{"formula": "ScInGa2O6", "sg": "P-3m1", "case": "Ge substituting for Ga, 1 in 6", "xc": "PBEsol", "substitutional energy [eV]": 1.72}